{"formula": "an extra Li atom in amorphous GeS2", "case": "charge +1, mean over cells", "xc": "DFT-r2SCAN", "remark": "a learned potential made the glass; the guest binds to a flaw of the glass in some cells", "Bader charge of Li (at the start of migration) [e]": 0.91, "net spin moment (at the start of migration) [μB]": 0.0, "distance from Li to its nearest atom (at the start of migration) [Å]": 2.49, "strain energy of the glass (at the start of migration) [eV]": 0.00}
{"formula": "NbN", "sg": "P-6m2", "case": "Li_Nb", "xc": "DFT-r2SCAN", "Bader charge of Li [e]": 0.87, "magnetic moment of Li [μB]": 0.02, "relaxation volume [Å³]": -3.1, "shortest Li-N distance [Å]": 2.30, "shortest Li-Nb distance [Å]": 2.79}
{"formula": "β-Ga₂O₃", "sg": "C2/m", "case": "Li_Ga-Liᵢ pair, charge -1, on the Ga site with 6 O at 1.94 to 2.08 Å, atom: Li with 4 O at 1.80 to 1.99 Å, 1 Li at 2.16 Å and 1 Ga at 2.33 Å, part of the defect", "xc": "DFT-r2SCAN", "Bader charge of Li (ground state) [e]": 0.82}
{"formula": "an extra Li atom in amorphous Ti42Si8N50", "case": "relaxed from the largest voids, mean over sites", "xc": "DFT-r2SCAN", "remark": "a learned potential made the glass", "Bader charge of Li (at the easiest hop's saddle) [e]": 0.85, "Bader volume of Li (at the easiest hop's saddle) [Å³]": 3.1, "magnetic moment of Li (at the easiest hop's saddle) [μB]": 0, "distance from Li to its nearest atom (at the easiest hop's saddle) [Å]": 1.87}